Calculated properties

Cu₂MgSiSe₂Te₂ (space group Fmm2) | GGA-PBEsol | formation energy from the elements -0.36 eV atom⁻¹
Pd₅Sn (space group C2), at the lattice parameters of Ag₅Sn | PET-OMAD-S (machine-learned potential) (remark: without LO-TO splitting) | top zone-centre optical mode 136 cm⁻¹
WCoAl₅ (space group P4/mmm) | HSE | N(E) within ~0.2 eV of EF 0.494 states/eV per atom
InAlP₂ (space group P4̄m2), under 1.5 GPa pressure | SevenNet-0 (machine-learned potential) | cell volume per atom 22.9 Å³ per atom
SrPt₃Ag₂ (space group P6/mmm) | r²SCAN | cell volume per atom 19.5 Å³ per atom
Ga₂SeS (space group P3m1), uniaxial [11̄00] strain of +1.5% | r²SCANh | calculated smallest direct gap 2.191 eV
CdCo3O4 (space group R-3m) | r²SCAN (remark: not the ground state; doubtful: the run may have ended in a false, metastable or unconverged electronic or spin state) | calculated band gap 0.00 eV
Ti₃S₄Se₂ (space group P3m1) | rVV10 | N(E) within ~0.2 eV of EF 0.252 states/eV per atom
Sc3VO4Br4 (space group Fmm2), at 3 GPa | r²SCAN+D3(BJ)-ATM | magnetic moment per atom 0.17 μ_B/atom
SnF2Cl2 (space group P2/c), at 4.5 GPa | HSE06+D3(BJ) (remark: without LO-TO splitting) | top zone-centre optical mode 512 cm⁻¹
In₃AlN₄ (space group R3m) | optPBE-vdW (remark: doubtful: the gap is so narrow that the bands may be crossed or inverted) | calculated band gap 0.05 eV
CuNiP (space group P4/nmm) | vdW-DF3-opt1 | cell volume per atom 12.0 Å³ per atom
CuAu₇Ag₂ (space group C2) | GGA-PBEsol | cell volume per atom 16.4 Å³ per atom
AlInB₂PAs₃ (space group Cm) | TASK | average electron effective mass 0.26 m0
Hf₂TiSnS₄Se₄ (space group C2/m) | HSE06+D3(BJ) | cell volume per atom 21.8 Å³ per atom
Hg2Zn3S2Te3 (space group Imm2), -1% uniaxial strain along [100] | HSE | calculated smallest direct gap 0.643 eV | strain energy 0.525 meV atom⁻¹ | σ_uniaxial (tensile > 0) -0.616 GPa
Sc₂STeSe (space group P2/m) | rVV10 | wavenumber of the lowest-lying optical phonon at the Brillouin zone centre (negative if imaginary) 56.30 cm⁻¹
Y4PAsBi2 (space group P2/m) | GGA-PBEsol (remark: without LO-TO splitting) | top zone-centre optical mode 255 cm⁻¹
Ta₂Mo (space group Fmmm) | r²SCAN+SOC | N(E) within ~0.2 eV of EF 0.892 states/eV per atom | mean carrier speed at the Fermi energy 5.686 10⁵ m/s
LiAlSiO4 (space group I-4) | GGA-PBEsol | B0 65 GPa
Ge₃SeS₅ (space group P3m1), at the lattice parameters of Pt₃SeS₅ | LDA | N(E) within ~0.2 eV of EF 0.138 states/eV per atom
RuAl₃ (space group P4/nmm) | PET-OMat-S (machine-learned potential) | cell volume per atom 14.5 Å³ per atom
KCaBN₂ (space group I4̄m2) | HSE (remark: doubtful) | mh* (harmonic average over directions) 3.736 m0
KNaBa₂Br₆ (space group R3), (0001)-plane biaxial strain: -0.75% | r²SCAN+SOC | strain energy 0.296 meV atom⁻¹ | half-trace of the in-plane stress tensor (compression negative) -0.159 GPa